r2SCAN with spin-orbit coupling predicts that rhombohedral C3ClSTa4 (space group R3m) has a r2SCAN average energy separation of spin-split bands at the Fermi level of 110 meV. DFT-r2SCAN gives hexagonal GaNi3SeTe (space group P63mc) (remark: the magnetic order is undecided) a site magnetic moment (max.) of 0.17 Bohr magnetons, a magnetization of 0.00 T, an abs(P(E_F)) of 0.00 % and an energy by which FM order is favored over the best competing order of -1 meV per magnetic atom. DFT-HSE06 gives monoclinic GeO8Ti3 (space group P2) an ε_∞ of 5.41, a lowest Γ-point optical vibrational wavenumber of 132 1/cm and a top of the phonon spectrum at Γ with the LO–TO correction applied of 867 1/cm. DFT-r2SCAN predicts that tetragonal Be4Te5Zn (space group I-4) (temperature: 300, grain: 20) has a c-axis lattice thermal conductivity at 300 K from the Boltzmann transport equation with r2SCAN of 22.32 W/m-K.